DFT results

Within PBEsol, yttrium indium gallium selenide (Y2InGaSe) in Cm, No. 8 (remark: doubtful: two programs disagree under PBEsol) is found to have an energy of mixing from Y2Ga2Se and Y2In2Se in the R-3m structure of 13.43 meV/atom.